{"formula": "intermetallic VPd5", "sg": "Cmmm, No. 65", "xc": "r2SCAN meta-GGA", "density of states within about 0.2 eV of the Fermi level [states/eV per atom]": 0.994, "spin polarisation near the Fermi level [%]": 49.71, "largest spin moment on one atom [μB]": 1.605}
{"formula": "gold indium antimonide Au4InSb3", "sg": "Cmmm, No. 65", "case": "+0.75% isotropic strain within the (010) plane", "xc": "BEEF-vdW", "density of states within about 0.2 eV of the Fermi level [states/eV per atom]": 0.501, "energy relative to the unstrained cell [meV/atom]": 1.057, "mean in-plane stress, positive in tension [GPa]": 0.928}
{"formula": "intermetallic YNiCuZn", "sg": "R3m, No. 160", "case": "uniaxial strain ∥ [11-20]: -1%", "xc": "DFT (PBEsol)", "density of states within about 0.2 eV of the Fermi level [states/eV per atom]": 0.560, "mean Fermi velocity [10⁵ m/s]": 5.182, "energy relative to the unstrained cell [meV/atom]": 0.627, "uniaxial stress, positive in tension [GPa]": -1.242}
{"formula": "intermetallic CaIrGaSn", "sg": "Cmc21, No. 36", "case": "at 1.5 GPa", "xc": "rev-vdW-DF2", "density of states within about 0.2 eV of the Fermi level [states/eV per atom]": 0.474}